Simulation summary

Compound	Symmetry	Method	Mean electron mass [electron masses]
Mg2TaNi3Bi3	Cc	DFT (r2SCAN)	0.73